Computed values

Within r²SCAN+rVV10, tetragonal Sn(100) grown on tetragonal InBi(102) is found to have a work of separation W_sep of 0.55 J m-2, a shortest distance across the interface of 2.91 Å and a ΔΦ (Sn relative to InBi) of -0.05 eV.
RuAl(110) on C-ended WC(0001) (tungsten carbide structure) was studied in r²SCAN+rVV10, where its work of separation W_sep equals 5.82 J m-2, its interfacial work of adhesion (bounded above by 2γ of the metal) equals 5.40 J m-2, its wetting angle equals 0 ° and its interface distance d_int equals 1.52 Å.
Within r²SCAN+rVV10, tetragonal LaOBr(001) grown on orthorhombic RuP2(101) is found to have a work of separation W_sep of 0.50 J m-2, a shortest distance across the interface of 2.69 Å and an interface dipole Δ of -0.22 eV.
Within r²SCAN+rVV10, orthorhombic Ni2Si(001) grown on rock-salt ThGe(100) is found to have a work of separation W_sep of 2.95 J m-2, a shortest distance across the interface of 2.37 Å and a ΔΦ (Ni2Si relative to ThGe) of 0.90 eV.
Within r²SCAN+rVV10, the CoAl(110)/Nb-terminated NbB2(0001) interface is found to have a work of separation W_sep of 4.95 J m-2, an interfacial work of adhesion (bounded above by 2γ of the metal) of 4.95 J m-2, a wetting angle of 32 ° and an interface distance d_int of 2.13 Å.
I4/mmm Ba4Sb2O(001) on P-4m2 AlInAs2(001) [zincblende (100)] was studied in r²SCAN+rVV10, where its work of separation W_sep equals 0.85 J m-2, its shortest distance across the interface equals 2.82 Å and its interface dipole Δ equals -1.06 eV.
Within r²SCAN+rVV10, the Cu(111)/Ta3N5(110) interface (remark: this method failed its lab check) is found to have a work of separation W_sep of 1.45 J m-2, an interfacial work of adhesion (bounded above by 2γ of the metal) of 1.45 J m-2 and a wetting angle of 102 °.
Within r²SCAN+rVV10, monoclinic CuAl(001) grown on tetragonal MnGa(001) is found to have a work of separation W_sep of 3.89 J m-2 and a shortest distance across the interface of 2.57 Å.
orthorhombic ScAlN2(010) [wurtzite (10-10)] grown on cubic TiNiSn(110) was studied in r²SCAN+rVV10, where its work of separation W_sep equals 2.17 J m-2, its shortest distance across the interface equals 1.94 Å and its interface dipole Δ equals -2.26 eV.
Within r²SCAN+rVV10, trigonal Ge2Sb2Te5(0001) grown on monoclinic HfZrO4(001) [ferroelectric hafnia (100)] is found to have a work of separation W_sep of 0.35 J m-2, a shortest distance across the interface of 3.15 Å and an interface dipole Δ of -0.24 eV.
tetragonal HfSiS(001) grown on orthorhombic perovskite SrRuO3(101) was studied in r²SCAN+rVV10, where its work of separation W_sep equals 1.23 J m-2, its shortest distance across the interface equals 2.08 Å and its ΔΦ (HfSiS relative to SrRuO3) equals -0.04 eV.
R-3m CaCN2(01-12) on R-3m KDyS2(10-11) was studied in r²SCAN+rVV10, where its work of separation W_sep equals 0.44 J m-2, its shortest distance across the interface equals 2.39 Å and its interface dipole Δ equals 0.17 eV.